Computed values

- Al5P4As [I-4m2], at 1 GPa: r2SCAN lowest optical phonon at the zone centre (negative if imaginary) 94.21 cm⁻¹, mean lattice thermal conductivity at 300 K 55.07 W/(m K), lattice thermal conductivity across the c axis at 300 K 65.49 W/(m K), mean lattice thermal conductivity at 300 K with a single isotope of each element 55.07 W/(m K)
- monoclinic HfV4 [C2/m, monoclinic]: MACE-MPA-0 (machine-learned potential) (remark: doubtful: it relaxed to a cell whose proportions differ from the given one's by over 8%) lowest optical phonon at the zone centre (negative if imaginary) 85.31 cm⁻¹
- tetragonal SiS2 [I-42d], +3.38% shear strain between [110] and [001]: r2SCAN lowest optical phonon at the zone centre (negative if imaginary) 123.9 cm⁻¹, mean electronic relative permittivity 4.854, long-wavelength refractive index (mean over directions) 2.203
- D022 VNi3 [I4/mmm], +2.25% shear strain between [100] and [001]: r2SCAN lowest optical phonon at the zone centre (negative if imaginary) 209.6 cm⁻¹
- hexagonal titanium disulfide (TiS2) [P63mc, hexagonal], +2.4% (0001) biaxial strain: r²SCAN+D3(BJ) lowest optical phonon at the zone centre (negative if imaginary) 28.64 cm⁻¹
- hexagonal YTlSe2 [P63/mmc, hexagonal], -1% (0001) biaxial strain: PBEsol lowest optical phonon at the zone centre (negative if imaginary) 36.19 cm⁻¹, mean electronic relative permittivity 8.771, long-wavelength refractive index (mean over directions) 2.962, birefringence (extraordinary less ordinary index) 0.184
- orthorhombic TaTiMo2P4 [Amm2, orthorhombic]: PET-OMat-S (machine-learned potential) lowest optical phonon at the zone centre (negative if imaginary) 131.4 cm⁻¹
- tetragonal BaMg2AgZn [I4mm, tetragonal]: PBEsol lowest optical phonon at the zone centre (negative if imaginary) 84.70 cm⁻¹, resistivity from phonons at 300 K (in the basal plane) 19.66 μΩ cm, resistivity from phonons at 300 K (along c) 21.99 μΩ cm, electron-phonon coupling constant λ 0.437, electrons' mean free path at 300 K 7.178 nm
- cubic TiAgNiAl [F-43m, cubic]: BEEF-vdW lowest optical phonon at the zone centre (negative if imaginary) 113.2 cm⁻¹
- hexagonal Hf6PtAl2 [P-62m, hexagonal], pressure: 4 GPa: PET-MAD-S 1.6 (machine-learned potential) lowest optical phonon at the zone centre (negative if imaginary) 83.19 cm⁻¹
- cubic MgScCuSn [F-43m, cubic]: HSE06 lowest optical phonon at the zone centre (negative if imaginary) 85.40 cm⁻¹
- rhombohedral Ti2In2N [R-3m, rhombohedral]: MACE-MPA-0 (machine-learned potential) lowest optical phonon at the zone centre (negative if imaginary) 56.88 cm⁻¹
- AlGeP [P3m1]: PET-MAD-S 1.6 (machine-learned potential) lowest optical phonon at the zone centre (negative if imaginary) 72.55 cm⁻¹, mean lattice thermal conductivity at 300 K 40.53 W/(m K), lattice thermal conductivity across the c axis at 300 K 47.98 W/(m K), lattice thermal conductivity along the c axis at 300 K 25.64 W/(m K), mean lattice thermal conductivity at 300 K with a single isotope of each element 43.52 W/(m K)
- cubic Mn2CoAl [F-43m, cubic], ε_[001] = -1%, uniaxial: r2SCAN lowest optical phonon at the zone centre (negative if imaginary) 171.2 cm⁻¹
- Rb2NaP [P63/mmc], -0.75% biaxial strain in the (0001) plane: LDA lowest optical phonon at the zone centre (negative if imaginary) 53.58 cm⁻¹
- V3Zn [P4/mmm]: BEEF-vdW lowest optical phonon at the zone centre (negative if imaginary) 170.4 cm⁻¹
- tetragonal HfTiNbN3 [I4mm, tetragonal], pressure: 4.5 GPa: PBEsol lowest optical phonon at the zone centre (negative if imaginary) 134.5 cm⁻¹
- Mg2SSe [R-3m]: r2SCAN lowest optical phonon at the zone centre (negative if imaginary) 137.2 cm⁻¹
- tetragonal Ta7Pt [I4/mmm, tetragonal]: HSE06 lowest optical phonon at the zone centre (negative if imaginary) 98.73 cm⁻¹
- monoclinic MgZnPb2Br8 [C2/m, monoclinic]: rVV10 lowest optical phonon at the zone centre (negative if imaginary) 28.11 cm⁻¹
- tetragonal Zn3BeN2O [P4/mmm, tetragonal]: SevenNet-0 (machine-learned potential) lowest optical phonon at the zone centre (negative if imaginary) 87.19 cm⁻¹
- monoclinic AgCdAlSe3 [Cm, monoclinic]: PET-OMat-S (machine-learned potential) lowest optical phonon at the zone centre (negative if imaginary) 33.32 cm⁻¹
- Cd2Si [Fm-3m]: PET-OMAD-S (machine-learned potential) lowest optical phonon at the zone centre (negative if imaginary) 104.2 cm⁻¹
- trigonal Ca3Li2Zn2P4 [P-3m1, trigonal]: r2SCAN lowest optical phonon at the zone centre (negative if imaginary) 67.99 cm⁻¹
- GaAlB2P4 [Pm], -2.4% biaxial strain in the (100) plane: HSE06 lowest optical phonon at the zone centre (negative if imaginary) 84.37 cm⁻¹
- skippenite (Bi2Se2Te) [R-3m, rhombohedral], -0.75% (0001) biaxial strain: PET-OMat-S+D3(BJ) (machine-learned potential) lowest optical phonon at the zone centre (negative if imaginary) 43.62 cm⁻¹
- Nb2CSb [P63/mmc], on the lattice of Hf2CSb: r2SCAN lowest optical phonon at the zone centre (negative if imaginary) 46.59 cm⁻¹
- orthorhombic PbCd2Se3 [Imm2, orthorhombic]: MACE-MPA-0 (machine-learned potential) lowest optical phonon at the zone centre (negative if imaginary) 21.32 cm⁻¹
- cubic Cu6BSn2 [Fm-3m, cubic]: HSE12 lowest optical phonon at the zone centre (negative if imaginary) 51.35 cm⁻¹
- MgO [P3m1], +2.4% shear strain between [1-100] and [11-20]: PBEsol lowest optical phonon at the zone centre (negative if imaginary) 81.08 cm⁻¹, mean electronic relative permittivity 3.082, long-wavelength refractive index (mean over directions) 1.756 [observed: unstrained MgO (Fm-3m): refractive index 1.74 (at 589 nm); unstrained MgO (phase not stated): electronic permittivity 2.95 (optical frequencies)]
- orthorhombic Mn4Zn3GaSi4 [Amm2, orthorhombic]: PBEsol lowest optical phonon at the zone centre (negative if imaginary) 111.0 cm⁻¹
- MoCrN [P4/nmm], on the lattice of NbCrN: HSE06 lowest optical phonon at the zone centre (negative if imaginary) 85.94 cm⁻¹